compound; system; theory; ⟨d⟩ of the stretching bonds [Å]
hydroxylated α-cristobalite SiO2(101) (single silanols, 4.9 OH/nm²); "band of the antisymmetric Hf-Cl stretch of Cl bonded to Hf (mixed with the torsion of OH bonded to Si; one mode per cell) at the reacting site before the step O-HfCl3* + H → O-HfCl2* + HCl (earlier: HfCl4 binds at O-H and loses Cl as HCl), 1.6 nm² surface cell"; DFT (PBEsol); 2.368